Simulation summary

Crystal, Case, Theory, Remark, Result
"a-SiO2, surface OH number density = 4.1 per nm²", "etch step (*O)SiF3 + CF2(g) → SiF3-CF2-*O (CF2 inserting into the Si-O back bond; once the site has reacted with 2 HF), 1.45 nm² cell, Si site starting with 1.56, 1.57 and 1.57 Å bonds to F and one 1.60 Å bond to O", transition-state theory on ωB97M-V//r2SCAN+rVV10, "r2SCAN+rVV10 missed its lab check on barriers; one patch of a glass that a learned potential made; one site of one small amorphous model; the surface is metastable, as it has a lower form", "log10 of the rate per vacant site in s⁻¹ for barrier crossing from the gas phase, 1 Torr and 25 °C -8.9; log10 of the rate per vacant site in s⁻¹ for barrier crossing from the gas phase, 1 Torr and 250 °C -4.8; log10 of the rate per vacant site in s⁻¹ for barrier crossing from the gas phase, 1 Torr and 600 °C -2.5; log10(k/s⁻¹) from the adsorbed state at 25 °C -4.3; log10(k/s⁻¹) from the adsorbed state at 250 °C 2.1; log10(k/s⁻¹) from the adsorbed state at 600 °C 5.5"
(2×1)-reconstructed Si(100) surface with each dimer atom capped by a single F, "etch step (*Si)2(*SiF)SiF + HF(g) → (*Si)2SiF2 + *SiHF (HF breaking the Si-Si dimer bond; doped with P; P in place of a subsurface Si, two bonds from the site), supercell cross-section 1.18 nm²", transition-state theory on RPBE//r2SCAN+rVV10, "r2SCAN+rVV10 missed its lab check on barriers; a state is metallic, and so sensitive to the k-mesh; for very heavy doping, and the dopant's effect is uncertain by about 0.1 eV", "base-10 logarithm of the reaction rate in s⁻¹ per unoccupied site, starting from the gaseous reactant at 1 Torr and 25 °C -21.3; base-10 logarithm of the reaction rate in s⁻¹ per unoccupied site, starting from the gaseous reactant at 1 Torr and 250 °C -10.7; base-10 logarithm of the reaction rate in s⁻¹ per unoccupied site, starting from the gaseous reactant at 1 Torr and 600 °C -5.0"
otherwise H-covered Si(001)-2×1, "reaction Si2H6(g) → Si2H5* + H* (dissociative adsorption; Si2H5 goes to the Ge atom and H to the Si atom) at the two atoms of one dimer (bare Si and bare Ge), 2.36 nm² cell", transition-state theory on ωB97M-V//r2SCAN+rVV10 with a CCSD(T) cluster correction, r2SCAN+rVV10 missed its lab check on barriers, "log₁₀ of the rate of crossing the barrier from the gas, per free site, in s⁻¹, at p = 1 Torr and T = 400 °C 2.6; log₁₀ of the rate of crossing the barrier from the gas, per free site, in s⁻¹, at p = 1 Torr and T = 600 °C 2.4; log₁₀ of the rate of crossing the barrier from the gas, per free site, in s⁻¹, at p = 1 Torr and T = 800 °C 2.4; log₁₀ of the rate of crossing the barrier from the gas, per free site, in s⁻¹, at p = 1 Torr and T = 1000 °C 2.4; log10(k/s⁻¹) from the adsorbed state at 400 °C 9.8; log10(k/s⁻¹) from the adsorbed state at 600 °C 10.4"